DFT results

Fe5MnSe6 (#164)
functional: DFT-LDA
lattice constant a: 3.483 Å
c: 15.52 Å

Al2PtLi (#225), neutral aluminum-on-lithium antisite defect (Al_Li), 32-atom supercell, elemental reference states
functional: r2SCAN meta-GGA
remark: doubtful
E_form: 1.90 eV

hafnium titanate(100) slab (#51), slab thickness = 3.9 Å
functional: DFT (PBE)
surface formation energy: 0.66 J/m²

WSSe (P-6m2), Br substituting for Se (site 2 of 2), 1 in 16
functional: SevenNet-l3i5+D3(BJ) (machine-learned potential)
substitutional energy: 0.30 eV

SnC, sheet
functional: HSE06 hybrid DFT
VBM depth below vacuum: 4.94 eV

WMoN2 (P3m1), (11-20) surface, 8.7 Å film
functional: DFT (PBEsol)
density of states within about 0.2 eV of the Fermi energy: 0.554 states/eV per atom

MoW2S6 (#8), two-dimensional (2D) nanosheet, 2-layer-thick film
functional: r²SCAN+D3(BJ)
cleaving energy: 0.47 J/m²

ZrHf3N4 (#221)
functional: SCAN
density of states within about 0.4 eV of the Fermi energy: 0.280 states/eV per atom